First-principles data

Calculations on Nb₄Co (#87) with HSE06 hybrid DFT yield a compression modulus of 194 GPa.

Calculations on Ga₅BN₆ (#156) with AM05 yield a calculated bandgap energy of 2.10 eV.

With r2SCAN meta-GGA, we obtain for ScZn3InO6 (R3m) (at 4 GPa) a total (electronic + ionic) dielectric constant of 11.3.

Calculations on HfNi₂Si₃ (#115) with DFT (PBEsol) yield a C33 of 247.3 GPa, a C44 of 30.06 GPa, a Voigt-Reuss-Hill Poisson ratio ν_VRH of 0.354, a longitudinal sound speed in the polycrystalline material of 5.547 km s⁻¹, a polycrystalline transverse sound velocity of 2.634 km s⁻¹ and an elastic Debye temperature θD of 361.0 K.

Calculations on InAl3P3As (Pmm2) (at 3 GPa) with r2SCAN meta-GGA (remark: without LO-TO splitting) yield a highest optical phonon frequency at Γ of 464 cm-1.

With HSE06 hybrid DFT, we obtain for TiPtGe (#186) an average volume per atom of 16.1 Å^3/atom.

Calculations on HgCdSeTe (I212121) with r2SCAN meta-GGA yield an average volume per atom of 32.3 Å^3/atom.

Calculations on Hg₄Se₃S (#38) (uniaxial strain ε = -1.5% along [010]) with r2SCAN meta-GGA yield an energy relative to the unstrained structure of 0.743 meV/atom and an axial stress under uniaxial loading (tensile positive) of -0.520 GPa.